DFT results

Q: What does B2GP-PLYP-D3(BJ)//ωB97X-D3(BJ) give for the gas-phase ion-pair formation e⁻ + SiF3(NCO) → SiF2(NCO)⁺ + F⁻ + e⁻ (remark: not checked against measurements)?
A: The thermochemical threshold energy at 0 K is 11.83 eV.